First-principles data

crystal & case & method & remark & infrared intensity per cell, sum of the two in-plane polarizations [km/mol] \\
\hline
clean Si(111)-2×2 with adatoms & band of the rock of GeH3 bonded to Si (2 modes per cell) at the reacting site after the step GeH4(g) → GeH3* + H* (at an adatom and the nearest rest atom (bare Si and bare Si)), 1.5 nm² cell & PBEsol & not checked against measurements; the product may have lower forms; rough, from few k-points & 3.0 \\